rev-vdW-DF2 run on Sc5Cl8 (space group C2/m) (remark: not checked against measurements; has imaginary modes; open d shells are described poorly without a U) finished: harmonic enthalpy of formation at 298 K (from solid Sc and Cl2 gas at 1 bar) = -1.950 eV/atom
LAK on r²SCAN geometries run on reduced-density amorphous InGaZnO4 (ρ = 4.75 g cm⁻³), O atom (bonded to 2 Ga and 1 Zn; 2.74 Å from the defect) at interstitial H (charge -1; as a hydroxyl; nearest metals Zn at 2.5 Å, In at 2.8 Å, Ga at 2.9 Å, In at 2.9 Å and Ga at 3.5 Å) (remark: such values missed their lab check; a learned potential made the glass; it may ionize in a larger cell; metals trap two of the electrons, and in HSE06 such forms are almost never as stable as charge +1; includes a lasting rearrangement of the glass) finished: quadrupole coupling C_Q of ¹⁷O = 5.02 MHz
scalar-relativistic r²SCAN run on argon–bismuth neutral-atom pair in isolation, spin treatment: unrestricted, state: lowest found finished: expectation value of S² (1.3 Å apart) = 0.76, expectation value of S² (1.4 Å apart) = 0.76, expectation value of S² (1.5 Å apart) = 0.76, expectation value of S² (1.6 Å apart) = 0.76, expectation value of S² (1.8 Å apart) = 0.75, expectation value of S² (2 Å apart) = 0.75
DFT (r2SCAN) run on Σ5 (210)[001] symmetric tilt grain boundary in fcc Cu, 0 K tensile test along the boundary normal without Poisson contraction, 30-site bicrystal, smallest width 3.6 Å, boundary separation 12 Å, cutoff energy 520 eV, strain referenced to the pristine bicrystal length, tensile positive finished: normal stress (at 18% strain) = 19.5 GPa
ωB97M(2)//PBE0-D3(BJ) run on gas-phase reaction InH2(NiPr2) → InH + HNiPr2 (remark: not checked against measurements) finished: reaction enthalpy at 298 K = 20.4 kJ/mol
harmonic transition-state theory on r²SCAN+rVV10//rev-vdW-DF2 run on cleavage of fluorine from surface-bound SiHF3, with SiHF2 and F both staying adsorbed, on CoSi2(111) terminated by silicon (remark: the same calculation in rev-vdW-DF2 missed its lab check on barriers) finished: log10 of the forward rate constant in s⁻¹ (200 °C) = 1.8, log10 of the forward rate constant in s⁻¹ (300 °C) = 3.5, log10 of the forward rate constant in s⁻¹ (400 °C) = 4.7, log10 of the backward rate constant in s⁻¹ (300 °C, per site at unit coverages) = 0.5, log10 of the reaction probability per collision from the gas (300 °C) = -9.9
r²SCAN on HSE06 geometries run on bixbyite In2O3 (space group #206), nearest-neighbor Si(In)–O(i) pair, charge 0, spin 1/2, on the In site with 6 O at a mean 2.19 Å, about C1 symmetry, nucleus: O with 4 In at 2.14 to 2.28 Å, 2.6 Å from the atom with the most spin (remark: this charge is never the stable one) finished: quadrupole coupling eQVzz/h of ¹⁷O = 1.91 MHz, net spin on the atom (in its Voronoi cell) = 0.034 electrons
r²SCAN+rVV10 run on SnS-type GeS monolayer, biaxially strained by -2%, initialized in a polar state and then relaxed (remark: not checked against measurements) finished: shortest Ge-S distance (Ge with 5 neighbors) = 2.39 Å, longest Ge-S distance (Ge with 5 neighbors) = 3.38 Å
scalar-relativistic MP2 run on helium–iridium neutral-atom pair in isolation, lowest-energy state found, with respect to the isolated atoms (remark: not checked against measurements) finished: interaction energy (0.1 Å apart) = 9429.2 eV, interaction energy (0.125 Å apart) = 6431.6 eV, interaction energy (0.15 Å apart) = 4581.9 eV, interaction energy (0.2 Å apart) = 2532.1 eV, interaction energy (0.25 Å apart) = 1540.5 eV, interaction energy (0.3 Å apart) = 1009.3 eV
DFT-PBEsol run on amorphous SiO2 with a surface OH density of 4.1 nm⁻², band of the antisymmetric Si-O stretch of O bonded to two Si (one mode per cell) at the reacting site after the step O-H* + SiMe3Cl → O-SiMe2Cl* + CH4, simulation cell of 1.5 nm² (remark: not checked against measurements; one small patch, and a learned potential made the glass; the product may have lower forms) finished: infrared intensity (per cell, field normal to the surface) = 280 km/mol
DFT (r2SCAN) run on initially bare monoclinic HfO2(-111), then modified (added HCl: 3.1 per nm²), recoil ejection of Cl from the surface, momentum imparted along the outward normal to the topmost atom, Cl, held to the surface by 1 Cl-Hf bond, 1.31 nm² surface cell at 0 K (remark: not checked against measurements) finished: frozen-atom removal energy (to take neutral Cl far away with every atom frozen) = 5.63 eV
ωB97X-D3(BJ) run on gaseous CrOBr3, name: tribromooxochromium finished: Hirshfeld charge on the Cr atom = 0.53 e, Hirshfeld charge on the O atom = -0.21 e, least positive Hirshfeld charge on one Br atom = -0.12 e, most positive Hirshfeld charge on one Br atom = -0.10 e, Hirshfeld spin population on the Cr atom = 1.03, Hirshfeld spin population on the O atom = -0.13
PBEsol ΔSCF on r²SCAN+rVV10 geometries run on bare RuAl(110), Cl atom (in Cl2Si; bonded to Si; one of 2 alike) of reacted Si2Cl6 (split into Cl3Si2 (on Ru) and 3 × Cl (on Al and Ru)), coverage 1.00 per nm² (remark: its lab check passed, but had no case like this; other products may be lower) finished: core-level Cl 2p3/2 binding energy (from the Fermi level, calibrated to one measured line) = 198.78 eV
LAK on r²SCAN geometries run on amorphous oxide with a metal composition of In:Ga:Zn = 4:1:1, O atom (bonded to 1 In and 2 Ga; to 2 In and 2 Ga without the defect; 2.77 Å from the defect) at an O vacancy (charge +2; the missing O was bonded to 2 In and 2 Ga; nearest metals Ga at 2.2 Å, In at 2.3 Å, In at 2.5 Å, Ga at 2.8 Å and Zn at 3.3 Å) (remark: such values missed their lab check; a learned potential made the glass; includes a lasting rearrangement of the glass) finished: quadrupole coupling C_Q of ¹⁷O = 3.61 MHz
r²SCAN molecular dynamics run on Si0.5Ge0.5(100)-(2×1), with one Cl on each dimer atom, recoil ejection of SiCl from the surface, kick along the outward normal to the group SiCl as a whole, which has 3 Si-Ge bonds to the surface and whose Si lies 2.03 Å below the highest atom, 1.22 nm² cell at 0 K, one trajectory after a recoil of 7.69 eV finished: magnetic moment within the SiCl's atomic spheres (at 12.38 fs) = 0.00 μB, magnetic moment within the SiCl's atomic spheres (at 24.25 fs) = 0.00 μB, magnetic moment within the SiCl's atomic spheres (at 37.85 fs) = 0.21 μB, magnetic moment within the SiCl's atomic spheres (at 54.86 fs) = 0.11 μB, magnetic moment within the SiCl's atomic spheres (at 74.87 fs) = 0.09 μB, magnetic moment within the SiCl's atomic spheres (at 98.87 fs) = 0.13 μB
DFT (r2SCAN) run on three-coordinated Si defect (2 × Si, 1 × O neighbors) near the interface of Si(001) with a SiO2/HfO2 stack, SiO2 next to the Si, 0.5 Å into the Si from interface 4, the lower (001) face of Si against SiO2, total charge +1, reaction: Si-H → bare Si + H in a nearby bond (remark: one path at one site in one model; the same calculation in HSE06 missed its lab check) finished: reverse barrier = 0.87 eV
LAK + Boltzmann transport with a constant relaxation time run on hexagonal LiCaPb (space group #187), relaxed using the r2SCAN functional (remark: the same calculation in r2SCAN missed its lab check on Hall coefficients for a constant mean free path) finished: ordinary weak-field Hall coefficient at 295 K (negative if electron-like) (field along a) = 19.9 ×10⁻¹⁰ m³/C, ordinary weak-field Hall coefficient at 295 K (negative if electron-like) (field along c) = 18.1 ×10⁻¹⁰ m³/C, ordinary weak-field Hall coefficient at 295 K (negative if electron-like) (averaged over directions) = 19.3 ×10⁻¹⁰ m³/C
rev-vdW-DF2 run on bond scission of adsorbed CH3C(O)O that gives CH2C(O)O* and H* on rhodium (111) finished: C-H distance in the transition state (breaking bond) = 1.48 Å, magnitude of the transition state's imaginary frequency (rigid slab) = 859 cm-1, net Bader charge on the adsorbate in the transition state = -0.64 e, zero-point correction to the forward barrier = -0.18 eV
r²SCAN+rVV10 run on otherwise H-terminated Ge(001)-(2×1), reaction AsH2C(CH3)3(g) → AsHC(CH3)3* + H* (dissociative adsorption) at the two atoms of one dimer (bare Ge and bare Ge), surface supercell of 2.56 nm² finished: As-Ge distance at the transition state (a bond that the reaction forms) = 2.44 Å, H-Ge distance at the transition state (a bond that the reaction forms) = 2.12 Å, As-H distance at the transition state (a bond that the reaction breaks) = 1.66 Å, lower bound on the transition state's imaginary frequency = 687 cm-1
r²SCAN+rVV10 run on isolated slab with 7 metal-atom layers built from bulk antipolar Pbca ZrO2 in the (210) orientation, indices defined for lattice constants 10.1, 5.3, 5.1 Å, nothing adsorbed (remark: not checked against measurements; the k-mesh can miss a band edge) finished: ionisation energy (face with the higher vacuum level) = 5.58 eV, ionisation energy (face with the lower vacuum level) = 5.45 eV, electron affinity (face with the higher vacuum level) = 2.01 eV, electron affinity (face with the lower vacuum level) = 1.88 eV, calculated band gap (counting any surface states) = 3.57 eV
RPBE//rev-vdW-DF2 run on CH3Cl adsorbed on Mo/N-terminated β-Mo2N(001) (remark: the same calculation in rev-vdW-DF2 missed its lab check) finished: adsorption energy (negative if bound) = -0.12 eV, formation energy (against CH4(g), HCl(g) and H2(g)) = 0.81 eV
r²SCAN+rVV10//rev-vdW-DF2 run on the reaction Ir(CH2CHCH2)* + H* → Ir* + CH3CHCH2* on Al/Ir-terminated IrAl(110) (remark: the same calculation in rev-vdW-DF2 missed its lab check; a much lower path may exist) finished: activation barrier from the separately adsorbed reactants = 1.44 eV
PBEsol ΔSCF on r²SCAN+rVV10 geometries run on bare Mo(110), O atom (in CH2O; bonded to C, and to 2 Mo of the surface) of the adsorbed product of the step OMe* → H2C=O* + H* (earlier: OMe is adsorbed alone), coverage 0.89 per nm² (remark: not checked against measurements; the product may have lower forms) finished: core-level O 1s binding-energy shift (relative to O bonded to H and C in gaseous MeOH, after adding the adsorbate-free surface's work function) = -2.99 eV
r²SCAN+rVV10 run on OH on an a-Al2O3 slab with a surface density of 7.2 F per nm², molecular adsorption, coverage 0.90 nm⁻² (remark: one small patch, and a learned potential made the glass; the surface is metastable, as it has a lower form) finished: deformation energy of the surface = 4.33 eV, deformation energy of the adsorbate = 0.00 eV, interaction energy of the deformed adsorbate and surface = -6.44 eV, nonlocal dispersion term of the adsorption energy = -0.14 eV, zero-point energy change on adsorption = 0.18 eV, highest harmonic wavenumber of the adsorbate = 3499 cm-1
PBE0-D3(BJ) on r²SCAN+rVV10 geometries run on a-SiO2 with OH:Si = 1:6 (Si36O75H6 cell), reaction Si-O + NH3 → Si-NH2 + H-O of one molecule with one Si-O bond, one bond chosen as representative, 1.61 Å long, coordination 4 O at the attacked Si and 2 Si at the leaving O, angle at that O 134° (remark: the glass is a bond-switching model) finished: calculated gap of the cell at Γ (before the molecule comes) = 8.18 eV, calculated gap of the cell at Γ (with the molecule beside it, before it reacts) = 6.20 eV, calculated gap of the cell at Γ (at the transition state) = 6.48 eV, calculated gap of the cell at Γ (in the product) = 6.40 eV
a mean-field microkinetic model on rev-vdW-DF2 (worse than guessing on published processes) run on thermal ALD of Mo3Si on Si-terminated Mo3Si(110) from MoH2Cp2, then Si3H8, doses: 10 Pa for 2 s then 100 Pa for 10 s, with 5 s purges (remark: this model missed its lab check; growth from the precursor alone may be false; the model has no sink for the precursor's carbon, so any that stays limits growth; no growth of Mo3Si, with solid C favoured; that may be false, as this functional puts deposition too far uphill) finished: net Mo growth per cycle (200 °C) = 0.00 atoms/nm², net Si growth per cycle (200 °C) = 0.00 atoms/nm², net Mo growth per cycle (300 °C) = 0.00 atoms/nm², net Si growth per cycle (300 °C) = 0.00 atoms/nm², net Mo growth per cycle (400 °C) = 0.00 atoms/nm², net Si growth per cycle (400 °C) = 0.00 atoms/nm²
PBEsol + a Boltzmann size-effect model run on CuAu-type LiBi, grain-boundary-free, perfectly rough surfaces (p = 0), orientationally averaged (remark: not checked against measurements; its bulk resistivity comes from a calculation that missed its lab check) finished: square-wire resistivity at 295 K (5 nm wide) = 33.1 μΩ cm, square-wire resistivity at 295 K (10 nm wide) = 21.6 μΩ cm, square-wire resistivity at 295 K (20 nm wide) = 15.9 μΩ cm, square-wire resistivity at 295 K (50 nm wide) = 12.7 μΩ cm
DFT (LDA) run on KNbO3 (perovskite), orthorhombic Amm2 film, (001) epitaxy, isotropic in-plane strain +1%, pseudocubic b ≥ a (remark: the same calculation in PBEsol on the r2SCAN+rVV10 structure missed its lab check) finished: optical permittivity along a = 5.46, optical permittivity along b = 5.46, optical permittivity along c = 6.03
DFT (r2SCAN) run on amorphous oxide with a metal composition of In:Ga:Zn = 1:2:1, O atom (neighbours Ga at 1.84 Å (which has 4 O), Ga at 1.92 Å (4 O), Zn at 2.02 Å (4 O); 2.56 Å from the defect) at interstitial H (charge 0; as H on metal; nearest metals Zn at 1.7 Å, Ga at 2.5 Å, Ga at 2.8 Å, Ga at 2.9 Å and In at 2.9 Å) (remark: a learned potential made the glass; this form is never the stable one in HSE06) finished: isotropic ¹⁷O hyperfine coupling = -25.3 MHz, principal ¹⁷O hyperfine value (smallest in size) = -14.7 MHz, principal ¹⁷O hyperfine value (middle in size) = -14.9 MHz, principal ¹⁷O hyperfine value (largest in size) = -46.4 MHz
r²SCAN-D4/SMD//B3LYP-D4 with no outer waters and a literature proton hydration energy run on ligand exchange [Hf(OH)4(H2O)2] + Br⁻ + H⁺ ⇌ [HfBr(OH)3(H2O)2] + H2O in water (remark: not checked against measurements, and ωB97M-V/SMD's mean absolute error on binding constants is 8.1 log units) finished: log10 of the equilibrium constant at 25 °C = 7.2
DFT (r2SCAN) run on zinc-blende GaAs (space group F-43m), B on Ga's site next to O on As's site, charge -1, atom: B with 1 O at 1.31 Å and 2 As at 2.13 Å, part of the defect finished: Bader charge of B (ground state) = 1.20 e
scalar-relativistic ωB97M-V run on an isolated pair of neutral Cr and Fe atoms, lowest electronic state found, relative to the separate atoms (remark: not checked against measurements) finished: interaction energy (0.5 Å apart) = 1074.5 eV, interaction energy (0.6 Å apart) = 537.2 eV, interaction energy (0.7 Å apart) = 285.8 eV, interaction energy (0.8 Å apart) = 161.1 eV, interaction energy (0.9 Å apart) = 93.00 eV, interaction energy (1 Å apart) = 53.49 eV